formula, space group, case, experiment, functional, remark, enthalpy of formation [eV atom⁻¹]
Pb5Se4Te, "R-3m, No. 166", -, -, DFT-PBEsol, -, -0.50
HfSnS2Se2, Pm, "sheet, 1 layer", -, r²SCAN+rVV10, doubtful: it includes the strain energy of another functional's geometry, -0.99
Na3AsSe3, "P2_13, No. 198", -, -, DFT-PBEsol, -, -0.78
Ba4HfSnPb2O12, "I4/mmm, No. 139", -, -, DFT-PBEsol, -, -2.33
SnSb2Te4, "R-3m, No. 166", -, "formation enthalpy = -140.4 kJ/mol (298 K, EMF)", PET-OMat-S (machine-learned potential), doubtful: it includes the strain energy of another functional's geometry, -0.18
La3LuO6, "Cm, No. 8", -, -, r²SCAN+D3(BJ), doubtful: it includes the strain energy of another functional's geometry, -3.72
Na3Au3Sb2, R-3m, -, -, r²SCAN+D4, doubtful: it includes the strain energy of another functional's geometry, -0.40
HfZrS4, -, 2D form, -, DFT-PBE, doubtful: it includes the strain energy of another functional's geometry, -1.56
SnBiSbTe4, R3m, -, -, PET-OMAD-S (machine-learned potential), doubtful: it includes the strain energy of another functional's geometry, -0.21
CrB-type tantalum monoboride, -, -, -, DFT-r2SCAN, doubtful: it includes the strain energy of another functional's geometry, -0.86
MoReS4, "C2/m, No. 12", -, -, r²SCAN+rVV10, doubtful: it includes the strain energy of another functional's geometry, -0.73
BaSrZrTiO6, "F-43m, No. 216", -, -, MACE-MPA-0 (machine-learned potential), -, -3.31
Mo3ReS8, Pmm2, -, -, vdW-DF-cx, doubtful: it includes the strain energy of another functional's geometry, -0.95
pyrite-type magnesium ditelluride, -, -, -, DFT-r2SCAN, -, -0.71
MnFeNi2, "P4/mmm, No. 123", -, -, SevenNet-l3i5 (machine-learned potential), -, -0.05
CaLiAs, "P-62m, No. 189", -, -, PET-OMat-S (machine-learned potential), -, -1.06
VS2, R-3m, -, -, PET-OMat-S (machine-learned potential), doubtful: it includes the strain energy of another functional's geometry, -0.84
ZrNb2CN2, "I4/mmm, No. 139", -, -, DFT-PBEsol, -, -1.16
GeAs, -, sheet, -, DFT-r2SCAN, doubtful: it includes the strain energy of another functional's geometry, -0.04
TaNb4VN6, "P-6, No. 174", -, -, DFT-PBEsol, -, -1.31
Co2NiCu2, "Immm, No. 71", -, -, DFT (LDA), doubtful: it includes the strain energy of another functional's geometry, 0.11
V2NbB3, "P-3m1, No. 164", -, -, DFT-PBE, -, -0.46
AlGaPAs, "Pm, No. 6", -, -, DFT-PBEsol, -, -0.43
Ga8Te4Se3S, P3m1, -, -, SevenNet-0+D3(BJ) (machine-learned potential), -, -0.43
NaLiTaNbO6, "R3, No. 146", -, -, DFT (LDA), doubtful: it includes the strain energy of another functional's geometry, -2.90
NaLiCu2O4, P-1, -, -, r²SCAN+D3(BJ)-ATM, -, -1.20
InGaBP3, "P3m1, No. 156", -, -, DFT-r2SCAN, doubtful: it includes the strain energy of another functional's geometry, -0.11
Zr2Nb3C2N3, "Cm, No. 8", -, -, DFT (LDA), doubtful: it includes the strain energy of another functional's geometry, -1.46
Ti3Co3GeSi2, "P-6, No. 174", -, -, DFT-PBE, -, -0.73
Al3InGa2As6, "P1, No. 1", -, -, DFT-PBEsol, -, -0.35
CuSnO2, P4mm, -, -, SevenNet-l3i5 (machine-learned potential), doubtful: it includes the strain energy of another functional's geometry, -0.85
V2NbTe6, "C2/m, No. 12", -, -, r²SCAN+rVV10, doubtful: it includes the strain energy of another functional's geometry, -0.42